First-principles data

Mg2GaVN4 in Pmn21; r²SCAN; shear elastic modulus 69.9 GPa; Young's modulus (Y) 182 GPa; Poisson ratio (ν) 0.30; mass per unit volume 3.95 g/cc; bulk modulus 155 GPa; universal anisotropic index 0.15
C₂PSnV₄ in No. 187; r²SCAN; shear elastic modulus 106 GPa; Young's modulus (Y) 267 GPa; Poisson ratio (ν) 0.26; mass per unit volume 6.41 g/cc; bulk modulus 182 GPa; universal anisotropic index 0.01
C4H12Br4CuN2 in C2/c; r2SCAN+rVV10; shear elastic modulus 5.5 GPa; Young's modulus (Y) 14.9 GPa; Poisson ratio (ν) 0.35; mass per unit volume 2.74 g/cc; bulk modulus 16.0 GPa; universal anisotropic index 1.8
Ga₃MnSr in No. 221; r²SCAN; shear elastic modulus 37.5 GPa; Young's modulus (Y) 92.6 GPa; Poisson ratio (ν) 0.23; mass per unit volume 5.52 g/cc; bulk modulus 57.8 GPa; universal anisotropic index 3.9
GeIrNi₂ in No. 123; r²SCAN; shear elastic modulus 109 GPa; Young's modulus (Y) 283 GPa; Poisson ratio (ν) 0.30; mass per unit volume 12.9 g/cc; bulk modulus 237 GPa; universal anisotropic index 0.21
BaNi₂Sn in No. 166; r²SCAN; shear elastic modulus 26.8 GPa; Young's modulus (Y) 70.9 GPa; Poisson ratio (ν) 0.32; mass per unit volume 6.67 g/cc; bulk modulus 62.1 GPa; universal anisotropic index 2.1
Sr2HfMoO6 in P21/c; r2SCAN+U; shear elastic modulus 83.2 GPa; Young's modulus (Y) 215 GPa; Poisson ratio (ν) 0.29; mass per unit volume 6.82 g/cc; bulk modulus 171 GPa; universal anisotropic index 0.23
strontia (SrO) in No. 194; r²SCAN; shear elastic modulus 48.9 GPa; Young's modulus (Y) 124 GPa; Poisson ratio (ν) 0.27; mass per unit volume 5.09 g/cc; bulk modulus 89.8 GPa; universal anisotropic index 0.65 [experimental value: SrO (Fm-3m): bulk modulus 89.28 GPa (298 K, isothermal); SrO (cubic, Fm-3m): shear modulus 59 GPa (polycrystal, 293 K), Young's modulus 143 GPa (polycrystal, 293 K, isotropic average from single-crystal data); SrO (phase not stated): Poisson's ratio 0.208 (80 K, Hill average of single-crystal elastic constants); SrO (rock salt, Fm-3m): density 5.009 g/cm³ (298 K, X-ray density)]
CuGaMnNi in No. 216; r²SCAN; shear elastic modulus 46.9 GPa; Young's modulus (Y) 127 GPa; Poisson ratio (ν) 0.36; mass per unit volume 8.25 g/cc; bulk modulus 147 GPa; universal anisotropic index 7.7
CuNi₄ in No. 87; r²SCAN; shear elastic modulus 93.8 GPa; Young's modulus (Y) 245 GPa; Poisson ratio (ν) 0.30; mass per unit volume 9.28 g/cc; bulk modulus 207 GPa; universal anisotropic index 0.97
MnCu3Zn12 in P4/mmm; r²SCAN; shear elastic modulus 41.8 GPa; Young's modulus (Y) 111 GPa; Poisson ratio (ν) 0.33; mass per unit volume 8.04 g/cc; bulk modulus 110 GPa; universal anisotropic index 2.3
Pd₃Pt₄Zr₂ in No. 12; r²SCAN; shear elastic modulus 78.5 GPa; Young's modulus (Y) 210 GPa; Poisson ratio (ν) 0.33; mass per unit volume 14.6 g/cc; bulk modulus 211 GPa; universal anisotropic index 0.62
tungstic oxide (WO₃) in No. 63; r²SCAN; shear elastic modulus 68.9 GPa; Young's modulus (Y) 181 GPa; Poisson ratio (ν) 0.31; mass per unit volume 6.88 g/cc; bulk modulus 152 GPa; universal anisotropic index 0.65 [experimental value: WO3 (P21/c): bulk modulus 27 GPa; WO3 (monoclinic, P21/c): density 7.2 g/cm³]
defect chalcopyrite mercury gallium telluride; r2SCAN+rVV10; shear elastic modulus 18.7 GPa; Young's modulus (Y) 47.3 GPa; Poisson ratio (ν) 0.27; mass per unit volume 6.34 g/cc; bulk modulus 33.7 GPa; universal anisotropic index 0.92 [experimental value: density 6.42 g/cm³ (tetragonal defect chalcopyrite type, directly measured density)]
AlFeGa₂Ir₂Ti₃ in No. 38; r²SCAN; shear elastic modulus 85.6 GPa; Young's modulus (Y) 221 GPa; Poisson ratio (ν) 0.29; mass per unit volume 9.41 g/cc; bulk modulus 175 GPa; universal anisotropic index 0.06
barium copper sulfide fluoride (BaCuSF) in No. 129; r²SCAN; shear elastic modulus 30.6 GPa; Young's modulus (Y) 79.6 GPa; Poisson ratio (ν) 0.30; mass per unit volume 5.51 g/cc; bulk modulus 66.9 GPa; universal anisotropic index 0.42
NdRh₃Si₂ in No. 74; r²SCAN; shear elastic modulus 100 GPa; Young's modulus (Y) 254 GPa; Poisson ratio (ν) 0.27; mass per unit volume 8.73 g/cc; bulk modulus 182 GPa; universal anisotropic index 0.15
CoNiP₂Zr₄ in No. 6; r²SCAN; shear elastic modulus 89.8 GPa; Young's modulus (Y) 226 GPa; Poisson ratio (ν) 0.26; mass per unit volume 6.76 g/cc; bulk modulus 155 GPa; universal anisotropic index 0.21
MnTe₂Zr₆ in No. 189; r²SCAN; shear elastic modulus 52.7 GPa; Young's modulus (Y) 136 GPa; Poisson ratio (ν) 0.29; mass per unit volume 7.32 g/cc; bulk modulus 107 GPa; universal anisotropic index 0.38
Ba₃Bi₄Rh₂ in No. 12; r2SCAN+rVV10; shear elastic modulus 19.2 GPa; Young's modulus (Y) 50.6 GPa; Poisson ratio (ν) 0.32; mass per unit volume 8.56 g/cc; bulk modulus 45.1 GPa; universal anisotropic index 1.5
In₂SbSnTe₄ in No. 10; r2SCAN+rVV10; shear elastic modulus 21.8 GPa; Young's modulus (Y) 56.5 GPa; Poisson ratio (ν) 0.29; mass per unit volume 6.61 g/cc; bulk modulus 45.3 GPa; universal anisotropic index 2.7
Ba₅Ge₂In in No. 140; r²SCAN; shear elastic modulus 13.5 GPa; Young's modulus (Y) 33.8 GPa; Poisson ratio (ν) 0.25; mass per unit volume 4.76 g/cc; bulk modulus 22.6 GPa; universal anisotropic index 0.13
As₂GaPd₈ in No. 71; r²SCAN; shear elastic modulus 41.7 GPa; Young's modulus (Y) 115 GPa; Poisson ratio (ν) 0.38; mass per unit volume 10.6 g/cc; bulk modulus 154 GPa; universal anisotropic index 1.3
half-Heusler BiNiTm; r²SCAN; shear elastic modulus 58.4 GPa; Young's modulus (Y) 145 GPa; Poisson ratio (ν) 0.24; mass per unit volume 11.2 g/cc; bulk modulus 92.6 GPa; universal anisotropic index 0.13